Simulation summary

With rev-vdW-DF2, we obtain for Mo(C6H6)2 adsorbed on O-precovered Mo(321) with 10.8 O atoms per nm² (1.67 nm² cell) (remark: includes a transfer of charge that depends on the cell, and is probably overstated; an adsorbed state may be short-lived; it may split as it lands) a net Bader charge of the adsorbate of 0.54 e, a change in surface work function after adsorption of -1.60 eV and a highest harmonic wavenumber of the adsorbate of 3110 1/cm. Calculations on an interstitial Cu atom in ordered Ga0.5Al0.5Sb [P-4m2] (an ordered alloy, in the growth that favours it most, with chemical potentials relative to the elements of -0.11 eV for Cu) with r2SCAN+rVV10 with HSE06 band edges (remark: a lower state may be missing; not checked against measurements) yield a formation energy in the +1 charge state with the Fermi level at the valence band maximum of 0.88 eV, a formation energy in the -1 charge state with the Fermi level at the valence band maximum of 3.17 eV and an energy of defect formation with the Fermi level at the gap centre of 1.42 eV. With r2SCAN-D4/SMD//B3LYP-D4 with no outer waters, we obtain for the aqueous conversion of [Ge(C2H4O2)(OH)4]²⁻ (octahedral, singlet, ligand bound by 2 alcohol O) to [Ge(C2H5O2)(OH)5]²⁻ (octahedral, singlet, ligand bound by 1 alcohol O, protonated at alcohol O) (balanced by liquid water; ligand, in any protonation state: ethylene glycol) (remark: not checked against measurements) a ΔG⦵ at 25 °C of 21.8 kJ/mol. Calculations on an ordered monolayer of the phosphonic acid C12H27O3P (R-PO(OH)2 → RPO3H* + H*, R = dodecyl, H* on a surface anion) on adsorbate-free AlN(10-10) (4.32 molecules per nm², 2 per cell) with rev-vdW-DF2 (remark: this kind of calculation missed its lab check; such tilts were far too large; protons moved, so the layer isn't quite the equation's product; the molecules pull a cation off the surface, and may etch it) yield an average tail tilt angle from the surface normal of 39.5 deg.